Simulation summary

At the ωB97X-D3(BJ) level, the transition state of the gas-phase protolysis Ru(CH3)Cp(CO)2 + N2H4 → Ru(NH2NH)Cp(CO)2 + CH4 (singlet path) shows a magnitude of the imaginary wavenumber of 1488 cm^-1, a d(Ru–H) of the additional bond between the reactants of 1.87 angstrom, a Mayer bond order of the additional Ru–H bond between the two reactants of 0.17 and a Hirshfeld group charge Q of the atoms originating from the first reactant of -0.13 e.